Calculated properties

OsPS (P21/c) by r2SCAN+rVV10 → net spin moment 0.00 μB per atom
Na3Li (Immm), (001) surface by r²SCAN → surface energy 0.27 J m⁻²
Hf3ZrC4 (Pm-3m) by GGA-PBEsol → atomic volume 12.3 Å3/atom
Zr3CTe (Cmcm), (010) surface by r²SCAN → fluorine adsorption energy calculated with the r²SCAN functional -2.813 eV
Al2Ga4O9 (P-3c1) by a search for surface states (r2SCAN) → theoretical energy depth to which empty surface states extend into the bandgap 0.25 eV, theoretical extension of filled surface states into the gap from the valence band edge 0.01 eV, theoretical combined extension of occupied and unoccupied surface states into the gap 0.25 eV
lead monosulfide (Cmcm) by HSE06+D3 → theoretical E_gap 1.52 eV; vs lab value: PbS (Fm-3m): band gap = 0.41 eV (direct)
VTa2Se6 (C2/m), spin-restricted by r2SCAN+rVV10 → atomic volume 22.0 Å3/atom
ordered Mg0.25Zn0.75O (Cm) by r2SCAN for the defects, against the other code's G0W0 band edges → p-type Fermi-level pinning energy relative to the G₀W₀ valence band maximum 0.77 eV, n-type pinning energy below the G0W0 conduction band minimum -1.47 eV